First-principles data

Al adatom (single) on Al(111), top layer Al_3Cr in composition | RPBE (remark: not checked against measurements; the added element's arrangement is assumed) | hopping diffusion barrier in the easiest direction: 0.133 eV | barrier for exchange with a surface atom: 0.352 eV
SiBrN(CH3)2* → SiN(CH3)2* + Br* on Si-terminated ZrSi2(021) (c < a < b) | r²SCAN+rVV10//rev-vdW-DF2 (remark: the same calculation in rev-vdW-DF2 missed its lab check; the barrier may be too low, as DFT didn't follow the whole path) | activation barrier from the adsorbed reactant: 0.22 eV
bare β-Si3N4(0001), reaction Ti(NMe2)3* → Ti(NMe2)2* + NMe2* (further dissociation; following Ti(NMe2)4 → Ti(NMe2)3* + NMe2*; the grafted Ti is bonded to three N of the surface), periodic cell with a 1.50 nm² cross section | r²SCAN+rVV10 (remark: the saddle may be that of another motion) | Ti-N distance at the transition state (a bond that the reaction breaks): 2.94 Å
rhombohedral lanthanum aluminium oxide, interstitial gallium diffusion, path: the lowest for long-range travel along one line, charge +3 | PBEsol (remark: not checked against measurements) | migration barrier: 0.53 eV
TiC (titanium(IV) carbide) [Fm-3m, no. 225], iron in an interstitial position (Fe(i)) | optB86b-vdW on r²SCAN geometries (remark: not checked against measurements) | solution energy (against bulk Fe): 5.82 eV
SiC (carborundum) [P63mc, no. 186], Si primary knock-on atom (PKA), 4H, one of the inequivalent lattice sites of the polytype, 4 bonded C neighbours, 192-atom cell, T = 0 K, recoil direction ≈3° off [11-20], 37° off the direction to a bonded neighbour, passing 0.2 Å from the Si atom 3.1 Å ahead, one MD run with a 56.3 eV recoil | r²SCAN molecular dynamics | distance of the struck atom from its site (at 415.22 fs): 2.25 Å | distance of the struck atom from its site (at 618.98 fs): 0.11 Å
gaseous CH2tBu, name: neopentyl radical | binary-encounter-Bethe (BEB) theory on G0W0 levels//ωB97X-D3(BJ) (remark: not checked against measurements) | total electron-impact ionization cross section at 10 eV: 0.156 Å² | total electron-impact ionization cross section at 12 eV: 0.379 Å² | total electron-impact ionization cross section at 15 eV: 1.71 Å² | total electron-impact ionization cross section at 20 eV: 5.07 Å² | total electron-impact ionization cross section at 30 eV: 10.0 Å² | total electron-impact ionization cross section at 50 eV: 14.0 Å²
amorphous In-Zn-O with In:Zn = 1:1, In atom (bonded to 6 O; 2.95 Å from the defect) at interstitial H (charge +1; as a hydroxyl; nearest metals Zn at 2.5 Å, Zn at 2.5 Å, In at 2.7 Å, In at 3.0 Å and In at 3.0 Å) | HSE06 on r²SCAN geometries (remark: such values missed their lab check, which had only other elements; a learned potential made the glass) | quadrupole coupling C_Q of ¹¹⁵In: -183 MHz
wz-AlN:Mg,Si with 16.7% Mg and 16.7% Si as percentages of all cation sites, (0001) layer, -1% biaxial strain, one quasi-random Al32Mg8Si8N48 structure, lowest polarization-inversion path found with no constraint on the path, 48 formula units | r²SCAN+rVV10 | volume per cation site (at the transition state): 20.99 Å³ | c/a ratio (at the transition state): 1.651 | calculated band gap (at the transition state): 3.48 eV
amorphous mixed oxide of indium, gallium and zinc in the atomic proportions 1:4:1, O atom (bonded to 1 In and 2 Ga at 1.82 to 2.22 Å), quenched structure 4, no defects | r²SCAN with semicore states (remark: such values missed their lab check; a learned potential made the glass) | quadrupole coupling C_Q of ¹⁷O: 4.30 MHz
gaseous YCl3(NHMe2), name: trichloro(dimethylamine)yttrium | G0W0@ωB97X-D3(BJ)//ωB97X-D3(BJ) (remark: not checked against measurements) | binding energy of occupied level 1 (counted from the highest, with levels of like energy grouped): 11.2 eV | binding energy of occupied level 2 (counted from the highest, with levels of like energy grouped): 11.4 eV | binding energy of occupied level 3 (counted from the highest, with levels of like energy grouped): 11.9 eV | binding energy of occupied level 4 (counted from the highest, with levels of like energy grouped): 12.1 eV | binding energy of occupied level 5 (counted from the highest, with levels of like energy grouped): 12.3 eV | binding energy of occupied level 6 (counted from the highest, with levels of like energy grouped): 14.8 eV
amorphous Ga-Zn-O with Ga:Zn = 2:1, O atom (neighbours Ga at 1.86 Å (which has 5 O), Ga at 1.87 Å (4 O), Ga at 1.88 Å (3 O); 2.85 Å from the defect) at an O vacancy (charge +1; the missing O was bonded to 3 Ga; nearest metals Ga at 1.6 Å, Ga at 2.1 Å, Ga at 2.2 Å, Ga at 3.1 Å and Zn at 3.3 Å) | LAK on r²SCAN geometries (remark: not checked against measurements; a learned potential made the glass; this form is never the stable one in HSE06) | isotropic ¹⁷O hyperfine coupling: -54.8 MHz | principal ¹⁷O hyperfine value (smallest in size): -43.9 MHz | principal ¹⁷O hyperfine value (middle in size): -44.3 MHz | principal ¹⁷O hyperfine value (largest in size): -76.3 MHz